Calculated properties

Formula  Space group  System  Theory  Remark  Result
RhCo₄  No. 139  -  PBEsol+SOC  -  mean density of states in a window of roughly ±0.2 eV centred on E_F 1.324 states/eV per atom; largest local magnetic moment (spin contribution) 1.655 Bohr magnetons; highest atom-resolved orbital moment m_L in absolute value 0.070 Bohr magnetons
Sc₂Co₂Zn  No. 71  (100) face, 9.8 Å thick film  r2SCAN+rVV10  -  mean density of states in a window of roughly ±0.2 eV centred on E_F 0.715 states/eV per atom
AgCuAu2Sn2  Cmme  (110) surface, 8.0 Å film  DFT-r2SCAN  -  mean density of states in a window of roughly ±0.2 eV centred on E_F 0.381 states/eV per atom
Mg₅Y  No. 155  (10-10) face, 9.6 Å thick film  DFT-HSE06  -  mean density of states in a window of roughly ±0.2 eV centred on E_F 0.614 states/eV per atom
CoNiZnGe  F-43m  (110) surface, 6.0 Å film  DFT-HSE06  doubtful  mean density of states in a window of roughly ±0.2 eV centred on E_F 0.368 states/eV per atom; spin polarization near E_F 6.77 %
FePt5  P-62m  (10-10) surface, 4.1 Å film  DFT-HSE06  -  mean density of states in a window of roughly ±0.2 eV centred on E_F 0.491 states/eV per atom; largest local magnetic moment (spin contribution) 3.708 Bohr magnetons
beta-TiCu₄  -  (001) face, 12.8 Å thick film  BEEF-vdW  -  mean density of states in a window of roughly ±0.2 eV centred on E_F 0.593 states/eV per atom
ScIrGa2  Cmcm  (110) surface, 7.7 Å film  r2SCAN+rVV10  -  mean density of states in a window of roughly ±0.2 eV centred on E_F 0.563 states/eV per atom
ScZr₂Au₆  No. 12  (100) face, 8.6 Å thick film  r2SCAN+SOC  -  mean density of states in a window of roughly ±0.2 eV centred on E_F 0.541 states/eV per atom
Hf₄ZrSe₈Te₂  No. 8  2D slab, 1L nanosheet  rVV10  -  mean density of states in a window of roughly ±0.2 eV centred on E_F 0.156 states/eV per atom
MoPt₄  No. 87  (100) face, 15.5 Å thick film  DFT-PBEsol  -  mean density of states in a window of roughly ±0.2 eV centred on E_F 0.805 states/eV per atom
Cu₂HfP₂  No. 164  (11-20) face, 9.4 Å thick film  DFT-HSE06  -  mean density of states in a window of roughly ±0.2 eV centred on E_F 0.097 states/eV per atom
Rb₂KAs  No. 194  (11-20) face, 14.6 Å thick film  DFT-PBEsol  -  mean density of states in a window of roughly ±0.2 eV centred on E_F 0.718 states/eV per atom
CaMg₂Y₃  No. 123  -  DFT-r2SCAN  -  mean density of states in a window of roughly ±0.2 eV centred on E_F 1.167 states/eV per atom
RuCuAl₃  No. 107  (110) face, 4.4 Å thick film  DFT-PBEsol  -  mean density of states in a window of roughly ±0.2 eV centred on E_F 0.506 states/eV per atom
BaPdSiGe₂  No. 107  -  DFT (LDA)  -  mean density of states in a window of roughly ±0.2 eV centred on E_F 0.391 states/eV per atom